- W3MoSe8 [P-6m2]: r2SCAN+rVV10 shifted to the HSE06 gap ordinary-ray index of refraction at a wavelength of 589 nm 4.75, nc(589 nm) 3.29
- Tl3CeBi2Se6 [C2/m]: r2SCAN+rVV10 density of states effective mass for electrons 0.24 mₑ, CB effective density of states at room temperature 2.9e+18 cm⁻³, ΔE to next CB (same spin) 0.59 eV, opposite-spin CB edge relative to the overall CB minimum 0.01 eV, m*_DOS,h 21 mₑ, effective density of states in the valence band at room temperature 2.3e+21 cm⁻³